r²SCAN+rVV10 run on Y8GaGe3Te4 (R-3m, #166) finished: number of 5p electrons per tellurium atom in filled states = 4.6, Te 5p-band center vs. EF (occupied states) = -3.44 eV
r²SCAN+U run on Fr2NaPuI6 (Fm-3m) finished: modulus of the Pu atomic spin moment with SO coupling = 4.74 Bohr magnetons, total spin moment (SOC included) = 4.86 μB per formula unit